Simulation summary

a-InGaZnO4, O atom (neighbours Zn at 1.87 Å (which has 4 O), In at 2.08 Å (5 O), In at 2.16 Å (6 O), Zn at 2.32 Å (4 O); 2.36 Å from the defect) at an O vacancy holding two H (charge +1; as two H on metals; the missing O was bonded to 2 In, 1 Ga and 1 Zn; nearest metals Ga at 2.1 Å, In at 2.2 Å, Zn at 2.3 Å, In at 2.5 Å and Zn at 3.2 Å); r²SCAN (remark: a learned potential made the glass; the structure isn't a minimum in HSE06; this form is never the stable one in HSE06); ¹⁷O isotropic hyperfine coupling constant -51.0 MHz; smallest-magnitude principal value of the ¹⁷O hyperfine tensor -21.0 MHz; intermediate-magnitude principal value of the ¹⁷O hyperfine tensor -21.0 MHz; principal ¹⁷O hyperfine coupling constant of largest magnitude -112 MHz